formula  space group  method  result
Cu3MnSe2S2  C2  DFT (r2SCAN)  mean phonon frequency (Cu) 133 cm-1; mean phonon frequency (Mn) 187 cm-1; mean phonon frequency (Se) 143 cm-1; mean phonon frequency (S) 248 cm-1
WSe2  P63mc  r2SCAN+rVV10  mean phonon frequency (W) 168 cm-1; mean phonon frequency (Se) 201 cm-1
Ag2GeF6  P2_1/c, No. 14  DFT (r2SCAN)  mean phonon frequency (Ag) 76 cm-1; mean phonon frequency (Ge) 301 cm-1; mean phonon frequency (F) 313 cm-1
ThCu2P2  P-3m1, No. 164  DFT (r2SCAN)  mean phonon frequency (Th) 104 cm-1; mean phonon frequency (Cu) 121 cm-1; mean phonon frequency (P) 283 cm-1
PdSnS  P213  DFT (r2SCAN)  mean phonon frequency (Pd) 156 cm-1; mean phonon frequency (Sn) 132 cm-1; mean phonon frequency (S) 253 cm-1
NiTi2O5  C2/c, No. 15  r2SCAN+U  mean phonon frequency (Ni) 218 cm-1; mean phonon frequency (Ti) 312 cm-1; mean phonon frequency (O) 447 cm-1
Li2B3O4F3  P212121  DFT (r2SCAN)  mean phonon frequency (Li) 393 cm-1; mean phonon frequency (B) 903 cm-1; mean phonon frequency (O) 593 cm-1; mean phonon frequency (F) 340 cm-1
BaMg3(CO3)4  R32, No. 155  DFT (r2SCAN)  mean phonon frequency (Ba) 114 cm-1; mean phonon frequency (Mg) 298 cm-1; mean phonon frequency (C) 1020 cm-1; mean phonon frequency (O) 520 cm-1
BaNiC2  Amm2, No. 38  DFT (r2SCAN)  mean phonon frequency (Ba) 99 cm-1; mean phonon frequency (Ni) 196 cm-1; mean phonon frequency (C) 588 cm-1
AgPb4O4Cl  P4/n  r2SCAN+rVV10  mean phonon frequency (Ag) 87 cm-1; mean phonon frequency (Pb) 90 cm-1; mean phonon frequency (O) 352 cm-1; mean phonon frequency (Cl) 135 cm-1
SrGaH5  Pnma, No. 62  DFT (r2SCAN)  mean phonon frequency (Sr) 105 cm-1; mean phonon frequency (Ga) 139 cm-1; mean phonon frequency (H) 993 cm-1
Cs2VF6  Cmcm, No. 63  r2SCAN+U  mean phonon frequency (Cs) 64 cm-1; mean phonon frequency (V) 362 cm-1; mean phonon frequency (F) 265 cm-1
KNb(PO4)2  C2/c, No. 15  DFT (r2SCAN)  mean phonon frequency (K) 128 cm-1; mean phonon frequency (Nb) 268 cm-1; mean phonon frequency (P) 626 cm-1; mean phonon frequency (O) 501 cm-1
Rb2Th2S5  Cmce, No. 64  r2SCAN+rVV10  mean phonon frequency (Rb) 82 cm-1; mean phonon frequency (Th) 95 cm-1; mean phonon frequency (S) 214 cm-1
SrGaAs  Pnma, No. 62  r2SCAN+rVV10  mean phonon frequency (Sr) 114 cm-1; mean phonon frequency (Ga) 136 cm-1; mean phonon frequency (As) 141 cm-1
monazite-type PuPO4  -  DFT (r2SCAN)  mean phonon frequency (Pu) 101 cm-1; mean phonon frequency (P) 642 cm-1; mean phonon frequency (O) 498 cm-1
hexagonal LiZnSb  P6_3mc, No. 186  DFT (r2SCAN)  mean phonon frequency (Li) 205 cm-1; mean phonon frequency (Zn) 133 cm-1; mean phonon frequency (Sb) 115 cm-1
6H-Ba3YRu2O9  -  DFT (r2SCAN)  mean phonon frequency (Ba) 90 cm-1; mean phonon frequency (Y) 209 cm-1; mean phonon frequency (Ru) 267 cm-1; mean phonon frequency (O) 380 cm-1
BaSnOTe  Pnma  r2SCAN+rVV10  mean phonon frequency (Ba) 94 cm-1; mean phonon frequency (Sn) 104 cm-1; mean phonon frequency (O) 347 cm-1; mean phonon frequency (Te) 82 cm-1
CaCu4P2  P4_2/mnm, No. 136  DFT (r2SCAN)  mean phonon frequency (Ca) 209 cm-1; mean phonon frequency (Cu) 138 cm-1; mean phonon frequency (P) 275 cm-1
montebrasite (LiAl(PO4)(OH))  -  DFT (r2SCAN)  mean phonon frequency (Li) 372 cm-1; mean phonon frequency (Al) 418 cm-1; mean phonon frequency (H) 1757 cm-1; mean phonon frequency (P) 664 cm-1; mean phonon frequency (O) 537 cm-1
CdBr2  R-3m, No. 166  r2SCAN+rVV10  mean phonon frequency (Cd) 95 cm-1; mean phonon frequency (Br) 109 cm-1
Gd7YO12  I2_12_12_1, No. 24  DFT (r2SCAN)  mean phonon frequency (Gd) 143 cm-1; mean phonon frequency (Y) 198 cm-1; mean phonon frequency (O) 385 cm-1
hexagonal Ga2S3  P6_1, No. 169  DFT (r2SCAN)  mean phonon frequency (Ga) 180 cm-1; mean phonon frequency (S) 262 cm-1
GeVO4  Cmmm  r2SCAN+U  mean phonon frequency (Ge) 270 cm-1; mean phonon frequency (V) 312 cm-1; mean phonon frequency (O) 498 cm-1
Cu2ZnO4  Fd-3m  DFT (r2SCAN)  mean phonon frequency 365 cm-1; Debye temperature of the mean phonon frequency 699 K; widest phonon gap 35 cm-1; zero point energy 67.8 meV/atom; isochoric specific heat at 298 K 0.518 J/(g K)
Sc3SnO  P4/mbm, No. 127  DFT (r2SCAN)  mean phonon frequency (Sc) 205 cm-1; mean phonon frequency (Sn) 121 cm-1; mean phonon frequency (O) 346 cm-1
BaBeF4  Pnma, No. 62  DFT (r2SCAN)  mean phonon frequency (Ba) 98 cm-1; mean phonon frequency (Be) 731 cm-1; mean phonon frequency (F) 286 cm-1
Cs2HgO2  I4/mmm, No. 139  r2SCAN+rVV10  mean phonon frequency (Cs) 65 cm-1; mean phonon frequency (Hg) 84 cm-1; mean phonon frequency (O) 318 cm-1
Ga2P3O9F3  P6_3/m, No. 176  DFT (r2SCAN)  mean phonon frequency (Ga) 231 cm-1; mean phonon frequency (P) 667 cm-1; mean phonon frequency (O) 532 cm-1; mean phonon frequency (F) 387 cm-1
Mn2Fe21B6  Fm-3m, No. 225  DFT (r2SCAN)  mean phonon frequency (Mn) 169 cm-1; mean phonon frequency (Fe) 221 cm-1; mean phonon frequency (B) 526 cm-1
HfZrGe2O8  I-4m2, No. 119  DFT (r2SCAN)  mean phonon frequency (Hf) 160 cm-1; mean phonon frequency (Zr) 232 cm-1; mean phonon frequency (Ge) 314 cm-1; mean phonon frequency (O) 476 cm-1